DFT results

* uncovered Cu2O(111) substrate, recoil ejection of O from the surface, outward normal impulse on the oxygen atom, bound to the surface via 3 copper neighbors and recessed 0.01 Å from the highest atom, 1.24 nm² simulation cell at 0 K: r2SCAN molecular dynamics (remark: not checked against measurements) outward kinetic energy of the emitted oxygen atom far from the surface, estimated for a recoil of 7.197 eV 0.20 eV, outward kinetic energy of the emitted oxygen atom far from the surface, estimated for a recoil of 9.611 eV 2.75 eV